| Crystal | Symmetry | Functional | Remark | Highest Γ-point phonon frequency [1/cm] |
|---|---|---|---|---|
| YSc2N3 | P-3m1, trigonal | DFT (LDA) | without LO-TO splitting | 626 |